Simulation summary

Compound  Space group  Case  Method  Remark  Result
4H-silicon carbide  P6_3mc, #186  C_i-H_i complex, 4H polytype, charge +1, on the C site with 4 Si at 1.88 to 1.90 Å, atom: C with 1 H at 1.09 Å, 1 C at 1.34 Å and 2 Si at 1.86 Å, part of the defect  r2SCAN  -  QTAIM atomic charge of C in the ground state -1.04 e
hexagonal AlN (aluminum nitride)  P6_3mc, #186  wurtzite phase, tensile loading along [2-1-10] at a fixed pressure of −2 GPa, remaining stresses relaxed, stress and strain measured from the hydrostatically loaded crystal  RPBE  -  true stress in tension at 15% strain 31.6 GPa; true stress in tension at 17.5% strain 34.3 GPa; true stress in tension at 19% strain 35.1 GPa; true stress in tension at 19.6% strain 35.2 GPa; true stress in tension at 20% strain 35.2 GPa; true stress in tension at 20.3% strain 34.7 GPa
the reaction COOH* → COH* + O* on Mo(110)  -  -  RPBE//rev-vdW-DF2  -  activation barrier relative to the adsorbed reactant 0.34 eV
(001)-oriented monoclinic HfO2 on amorphous SiO2  -  Hf atom (bonded to 6 O at 1.94 to 2.20 Å; 2.1 Å from the defect's centre; 1.2 Å into the monoclinic HfO2 from the interface) at an O vacancy with added 2 H (charge +4; 1.6 Å into the monoclinic HfO2 from the interface) in a stack  HSE06  one small model of the interface; the passivant doesn't stay bonded at the defect  hafnium partial atomic charge (IAO scheme, ground state) 1.64 e
magnesium-doped TiO2 anatase with interstitial hydrogen (1 Mg in place of Ti and 2 H_int in 16 formula units)  -  stress-free, lowest-energy arrangement identified  HSE06 on r2SCAN+rVV10 geometries  the same calculation in r2SCAN+rVV10 missed its lab check; the rutile cell can't hold a distortion that may lower it; these methods wrongly put other TiO2 phases below rutile  total-energy difference (this phase minus rutile) -60.0 meV per formula unit
a-In–Ga–Zn–O with cation ratio In:Ga:Zn = 2:1:3  -  random atom, defect-free  HSE06 ΔSCF on r2SCAN geometries  not checked against measurements; a learned potential made the glass  In 3d chemical shift with respect to the average In 3d binding energy in the defect-free film, highest of 4 sites 0.30 eV; intersite spread in the chemical shift of the In 3d photoelectron binding energy (1σ, 4 sites) 0.26 eV; mean O 1s core-level binding-energy shift over 16 sites (relative to the O mean in the defect-free film) 0.04 eV; O 1s core-level binding energy shift relative to the O average in the defect-free film (minimum over 16 sites) -1.18 eV; O 1s chemical shift with respect to the average O 1s binding energy in the defect-free film, highest of 16 sites 0.77 eV; intersite spread in the chemical shift of the O 1s photoelectron binding energy (1σ, 16 sites) 0.48 eV
an O vacancy with added NH near the interface of amorphous Al2O3 on amorphous InGaZnO4  -  5.1 Å into the amorphous Al2O3 from interface 1  HSE06  one site in one model; a nearby site is lower; a lower state of another sort isn't counted; a lower structure may be missing; not checked against measurements  binding energy (positive if bound) relative to a free NH radical, charge +2 before and after 2.11 eV; NH binding energy referenced to the free radical (EF at the valence band edge EV of amorphous InGaZnO4, positive if favorable) 2.11 eV; Eb(NH) (free-radical reference, EF at mid-gap of a-InGaZnO4, positive if bound) 2.52 eV; NH binding energy referenced to the isolated radical (EF at the conduction band edge EC of amorphous InGaZnO4, positive if favorable) 5.14 eV
HfO2 (amorphous, 6.7 surface F per nm²)  -  MoF6 adsorbed, A = 1.19 nm², P = 10 Pa  transition-state theory on ωB97M-V//r2SCAN+rVV10  not checked against measurements; includes a rearrangement of the surface; one patch of a glass that a learned potential made; the slab has a lower form  log10(equilibrium coverage) of the molecularly adsorbed species at 250 °C, as a fraction of sites and with reactions neglected 0.0
amorphous ternary oxide containing indium and zinc in a mole ratio of 5 to 1  -  O atom (bonded to 2 In and 2 Zn; 3.27 Å from the defect) at interstitial H (charge -1; as H on metal; nearest metals In at 1.9 Å, In at 2.0 Å, In at 2.2 Å, In at 3.2 Å and Zn at 3.3 Å)  LAK on r2SCAN geometries  such values missed their lab check; a learned potential made the glass; usually not the lowest form at this charge  ¹⁷O QCC (C_Q) -3.98 MHz
amorphous TiO2 with 4.1 OH per nm²  -  reaction [C5H6N]* + Ru(tmm)(CO)3 → [C5H6N]Ru(tmm)(CO)2* + CO (Ru(tmm)(CO)3 = tricarbonyl(trimethylenemethane)ruthenium) at a full inhibitor layer of pyridine (bound by pyridine + H* → C5H6N*; 1.4 per nm²), less one molecule per cell,, 1.46 nm² cell  rev-vdW-DF2//r2SCAN+rVV10  not checked against measurements; a product has no bond to the surface, and might desorb; one patch of a glass that a learned potential made  reaction energy with the products still adsorbed, referenced to the separated reactants 1.27 eV; energy of the separated products relative to the separated reactants 1.48 eV
Ge(100)-(2×1), with one SH and one H on each dimer, and every SH on the same side of the row  -  reaction S-H* + Hf(NMe2)4 → S-Hf(NMe2)3* + HNMe2 (first ligand exchange), 1.28 nm² cell  ωB97M-V//r2SCAN+rVV10  not checked against measurements; the reference surface relaxed to a lower form  E_ads of the unreacted molecule (negative = bound) -0.69 eV; overall reaction energy, from separated reactants to separated products -1.15 eV; E(adsorbed products) − E(separated reactants), before desorption -1.63 eV; desorption energy E_des (gaseous product) 0.49 eV
amorphous InGaZnO4 with a low mass density of 4.75 g cm⁻³  -  Ga atom (bonded to 4 O; 2.30 Å from the defect) at an O vacancy (charge +2; the missing O was bonded to 1 In, 1 Ga and 1 Zn; nearest metals Zn at 1.7 Å, In at 2.3 Å, Ga at 2.3 Å, Ga at 3.3 Å and Zn at 3.5 Å)  HSE06 on r2SCAN geometries  such values missed their lab check; a learned potential made the glass  C_Q (e²qQ/h) of ⁷¹Ga 24.7 MHz
the 180° domain wall on (10-10) in wurtzite GaP  -  the zigzag inversion boundary IDB*  r2SCAN+rVV10  not checked against measurements  wall energy 265.2 mJ/m²; activation energy per unit area for moving the entire domain wall one step 528.1 mJ/m²; electric field at which the barrier to whole-wall motion vanishes at 0 K 36 MV/cm; polarization change across the domain wall 189.3 μC/cm²
a free-standing (011) film of 8 cation layers cut from polar orthorhombic (Pca21) ZrO2  -  polar axis c, with 3 NH3 taken up on each face per 38 Å² cell  r2SCAN on r2SCAN+rVV10 geometries  not checked against measurements; it may have no barrier to the lower form; some molecules are loosely bound and turn easily; sensitive to the arrangement of H; only metastable  vacuum level of the positively polarized surface relative to the negatively polarized surface -0.82 eV
alpha-quartz silica  P3_221, #154  Ge_Si-V_O complex, charge +1, spin 1/2, about C1 symmetry, nucleus: Si with 4 O at 1.61 to 1.62 Å, 3.2 Å from the atom with the most spin  HSE06  this charge is never the stable one; the isotropic part lacks core polarization  A_iso(²⁹Si) -24.8 MHz; anisotropic ²⁹Si hyperfine constant b (A∥ = a + 2b) -2.23 MHz
interstitial H near the Si(001)/Al2O3 interface  -  1.5 Å into the amorphous Al2O3 from interface 2, the lower (001) face of Si against Al2O3, bonded to 1 O at charge +1, bonded to 1 Si at charge -1  TASK  one site in one model; its depth differs with its charge; the same calculation in HSE06 missed its lab check  (+1/-1) charge transition level above the Si VBM 0.67 eV
(001)-oriented polar orthorhombic Hf0.5Zr0.5O2 (space group Pca2_1) between short-circuited (110)-oriented iridium electrodes  -  8 cation planes thick, ordered alloy, fcc Ir strained to fit the film, abrupt single-domain model, polarization counted from cubic fluorite, polarized from bottom to top, with one O vacancy in the outermost layer at the bottom interface, one per 79 Å², neutral cell, planes counted from the interface that the polarization points away from  r2SCAN+rVV10  not checked against measurements  defect-induced band-edge shift in cation plane 1 (referenced to EF) -0.03 eV; defect-induced band-edge shift in cation plane 2 (referenced to EF) -0.07 eV; defect-induced band-edge shift in cation plane 3 (referenced to EF) -0.06 eV; defect-induced band-edge shift in cation plane 4 (referenced to EF) -0.05 eV; defect-induced band-edge shift in cation plane 5 (referenced to EF) -0.04 eV; defect-induced band-edge shift in cation plane 6 (referenced to EF) -0.03 eV
corundum (alumina)  -  point defect Sb_Al, most favourable atomic arrangement for each defect charge  HSE06  not checked against measurements  formation energy change ΔE_form of the defect in charge state 0 for a -1.5% hydrostatic change in cell volume 346 meV; formation energy change ΔE_form of the defect in charge state 0 for a +1.5% hydrostatic change in cell volume -340 meV; strain-induced shift in formation energy under -2% in-plane biaxial strain on (001), charge state q = 0 999 meV; strain-induced shift in formation energy under +2% in-plane biaxial strain on (001), charge state q = 0 -936 meV; ΔE^f (q = 0, σ ∥ [100], ε = -1%) 168 meV; ΔE^f (q = 0, σ ∥ [100], ε = +1%) -171 meV
elementary step cyclo[C(CC)CHCHCCHCH]* → cyclo[C(CC)CCHCCHCH]* + H* on the Ru(10-11) surface  -  -  harmonic transition-state theory on optB88-vdW//rev-vdW-DF2  the same calculation in rev-vdW-DF2 missed its lab check on barriers  log₁₀ of the forward rate constant kf (s⁻¹) at 200 °C 5.8; log₁₀ of the forward rate constant kf (s⁻¹) at 300 °C 7.1; log₁₀ of the forward rate constant kf (s⁻¹) at 400 °C 8.1; log10 of the reverse rate constant in s⁻¹ at 300 °C, per site at unit coverages 7.6
bilayer of WSSe (Se-W-S from the bottom) on MoSSe (Se-Mo-S from the bottom) in AbA BaB stacking  -  anion positions in capital letters, lowest plane first, strained to remove the lattice mismatch  HSE06-D3(BJ) on r2SCAN+rVV10 geometries  not checked against measurements  potential step (top vacuum minus bottom vacuum) -1444.3 mV
substitutional F on the O site in amorphous In-Zn-O (In:Zn = 1:5)  -  at an O site with original bond lengths of 2.02, 2.04 and 2.05 Å (Zn–O) and 2.30 Å (In–O)  HSE06  a learned potential made the glass; not checked against measurements; one site in one model  energy change on filling the oxygen vacancy from ½F2 (charge 0 before and +1 after, Fermi level at the conduction band edge, negative if favourable) -4.75 eV; energy change on filling the oxygen vacancy from ½F2 (charge +2 before and +1 after, Fermi level at the conduction band edge, negative if favourable) -4.57 eV
single H2 molecule on suspended graphene with a one-ring hexavacancy whose 6 edge carbons are substituted by nitrogen  -  at its physisorption site  r2SCAN+rVV10  the molecule can also react with the sheet  centre-of-mass height above the mid-plane of the sheet 1.96 Å; lateral offset d∥ of the centre of mass relative to the defect centre 0.08 Å; acute angle between the molecule's axis and the sheet's normal 5 degrees; Bader charge q of the molecule 0.00 e; shortest contact distance d_min from H in the molecule to N in the sheet 3.20 Å; H-H bond length in the molecule 0.746 Å
dissociation step Zn(C2H5)(a) → Zn(a) + C2H5(a) on tungsten (110)  -  -  r2SCAN+rVV10//rev-vdW-DF2  the same calculation in rev-vdW-DF2 missed its lab check  activation barrier relative to the adsorbed reactant 0.13 eV
gaseous TiBr2⁻  -  quartet, anion of: titanium dibromide  r2SCAN-D4//ωB97X-D3(BJ)  a ground state's spin is unsure  Eel(doublet) − Eel(quartet) 0.27 eV
GaN (hexagonal, P63mc) with 2.78% Zn occupancy on the Ga site (1.2×10²¹ cm⁻³)  -  periodically doped with neutral impurities, r2SCAN cell parameters from before doping, excluding SOC  r2SCAN  the same calculation in HSE06 missed its lab check  upward shift of the absorption onset energy 0.162 eV
orthorhombic TiSi2 (titanium disilicide)  Fddd, #70  Rh dissolved, rich limits from the elemental reference phases or the onset of spontaneous vacancy formation, neglecting secondary compound phases  RPBE on r2SCAN geometries  the same calculation in r2SCAN missed its lab check; this route is in doubt  Ti-rich equilibrium activation enthalpy of diffusion via V_Ti, with its most stable site as the zero of energy 7.70 eV; Q (V_Si mechanism, equilibrium, Ti-rich, from the most stable site) 1.77 eV; Q (V_Ti mechanism, equilibrium, Si-rich, from the most stable site) 5.64 eV; Si-rich equilibrium activation enthalpy of diffusion via V_Si, with its most stable site as the zero of energy 4.36 eV
clean TiN(100) slab  -  etch step *NH2 + *NH → *N + NH3(g) (NH3 forming from NH2 and a neighbouring NH; once the site has reacted with 3 HCl), A = 1.16 nm² per surface cell  r2SCAN+rVV10  not checked against measurements; its electronic state is in doubt  desorption energy of the product molecule 1.35 eV
Si(111) with an on-top H monolayer (one per top Si) in which Cl replaces H at an areal density of 0.9 nm⁻²  -  recoil ejection of SiCl from the surface, single trajectory, recoil energy 9.622 eV, whole SiCl group kicked along the outward surface normal, 3 Si–Si bonds to the surface, group's Si atom 2.09 Å below the topmost atom, 1.15 nm² cell, 0 K  r2SCAN molecular dynamics  -  perpendicular kinetic energy E⊥ of SiCl at 126.26 fs 0.70 eV
amorphous ternary oxide containing indium and zinc in a mole ratio of 2 to 1  -  O atom (neighbours Zn at 1.96 Å (which has 4 O), Zn at 1.97 Å (3 O), In at 2.19 Å (6 O), In at 2.41 Å (6 O); 3.52 Å from the defect) at an O vacancy (charge +1; the missing O was bonded to 1 In and 2 Zn; nearest metals Zn at 1.8 Å, In at 2.1 Å, Zn at 2.5 Å, In at 3.5 Å and In at 3.5 Å)  LAK on r2SCAN geometries  not checked against measurements; a learned potential made the glass; this form is never the stable one in HSE06  ¹⁷O isotropic hyperfine coupling constant -33.4 MHz; principal ¹⁷O hyperfine coupling constant of smallest magnitude -24.0 MHz; principal ¹⁷O HFCC (middle in magnitude) -24.1 MHz; largest-magnitude principal component of the oxygen-17 hyperfine interaction -52.1 MHz
wurtzite-phase Al0.75Y0.25N (0001) layer between two grounded N-terminated TaN (111) contacts  -  tFE = 8 cation layers, ordered alloy (minority-cation zigzag chains), B1-TaN strained to match the FE, single domain, abrupt electrode/FE interfaces  LDA on r2SCAN+rVV10 geometries  the same calculation in r2SCAN+rVV10 missed its lab check; the electrode is strained by up to 7.8%; an electrode reconstructed; includes any change in the interface's bonding  ΔΦB for electrons (P away from electrode − P toward electrode) -0.26 eV
gas-phase dissociative ionization e⁻ + GeEtCl3 → GeCl3 + C2H5⁺ + 2 e⁻  -  -  r2SCAN-D4//ωB97X-D3(BJ)  not checked against measurements  0 K thermochemical threshold energy 11.22 eV
3C-SiC (space group F-43m) doped with 3.0×10²¹ cm⁻³ In occupying 6.25% of the Si sites  -  periodically repeated neutral impurity with -43m point symmetry, at the pure host's r2SCAN lattice constants  r2SCAN  not checked against measurements  mean bond distance between the indium atom and its first neighbours 2.119 Å; distance of In from the ideal lattice position 0.00 Å; mean radius R1 of the replaced atom's first coordination shell in the dopant-free host 1.887 Å